When LiYMo₃O₈ (lithium yttrium molybdenum oxide) (space group P3m1) is calculated with r²SCAN+U, the formation energy per atom is -2.4 eV per atom. When KBe3NiF9 (space group P-6c2) is calculated with r²SCAN+U, the magnetic moment per atom is 0.0 μB per atom. When La3Sb2P (space group Fddd) is calculated with r²SCAN+rVV10, the maximum ρλ over the transport axes is 208 ×10⁻¹⁶ Ω m². When GaHPo (space group Cm) is calculated with r²SCAN+rVV10 shifted to the HSE06 gap, the refractive index in the long-wavelength limit is 2.88, the optical permittivity ε_opt is 8.28, the refractive index at 589 nm is 3.30, the static electronic birefringence is 0.402, the optical anisotropy Δn (589 nm) is 0.529 and the absorption threshold for vertical transitions at α = 1 μm⁻¹ is 1.72 eV. When Ag₃ScSb₃Se₈ (space group R3̄m) is calculated with DFT-r2SCAN, the per-atom electron population of the occupied Se(4p) states is 4.6 and the E_F-referenced center of mass of the occupied Se 4p partial DOS is -2.98 eV. When IrBrCl3 (space group Cc) is calculated with r²SCAN+rVV10, the magnetic moment per atom is 0.0 μB per atom. We ran DFT-r2SCAN on the Sr-Mg-In-Al compound Sr₂Mg₃In₄Al (space group P4̄m2) and found that its wavelength of the dip in R(λ) is 660 nm and its reflectivity at the bottom of the spectral dip is 52 %. When the Sr-Au-Bi compound Sr₂Au₉Bi (space group R3̄m) is calculated with DFT-r2SCAN, the Drude plasma frequency is 3.60 eV, the rms Fermi velocity ⟨v_F²⟩^(1/2) is 7.09 ×10⁵ m/s, the ρ_0λ product is 27.6 ×10⁻¹⁶ Ω m², the ħω_p,min is 3.18 eV, the maximum plasma energy ħω_p is 4.33 eV and the figure of merit ρλ along the optimal transport axis is 20.0 ×10⁻¹⁶ Ω m². We ran DFT-r2SCAN on PdAgAu6 (space group P4/mmm) and found that its nearest-neighbour Au–Au distance is 2.86 Å, its d_NN(Ag–Au) is 2.88 Å and its d_NN(Pd–Au) is 2.88 Å. We ran DFT-r2SCAN on filled skutterudite BaRu₄As₁₂ and found that its mean Ba Bader volume is 22.6 Å3, its mean Ru Bader volume is 16.8 Å3 and its mean As Bader volume is 18.9 Å3. We ran DFT-r2SCAN on Y4Co2InGe4 (space group C2/m) and found that its elastic constant C11 is 186 GPa, its elastic constant C12 is 62.8 GPa, its elastic constant C13 is 26.3 GPa, its elastic constant C22 is 171 GPa, its elastic constant C23 is 59.3 GPa and its elastic constant C33 is 180 GPa. When Zr₂TiSe₄ (zirconium titanium selenide) (space group C2/m) is calculated with DFT-r2SCAN, the Ti quadrupolar coupling magnitude is 29.5 MHz and the highest zero-field quadrupole resonance frequency of the Ti nuclei is 5.86 MHz. We ran r²SCAN+rVV10 on the In-Sn-Bi compound In₂SnBi₃ (space group P2₁/m) and found that its L* value is 93, its a* coordinate in CIELAB color space is 0.00, its CIE 1976 b* coordinate is 0.00 and its C* is 0.00. When RhRuNbO₆ (rhodium ruthenium niobium oxide) (space group P3̄1c) is calculated with DFT-HSE06, the calculated direct gap E_g^dir is 1.30 eV. We ran DFT-r2SCAN on ZnRh5S8 (space group F-43m) and found that its V_zz(Zn) is 0.00 ×10²¹ V/m². When the Mg-Mn-Ga compound Mg₆MnGa₂ (space group Cm) is calculated with DFT-r2SCAN, the logarithmic derivative of the magnetic moment with respect to volume is 0.55 and the B is 47.3 GPa.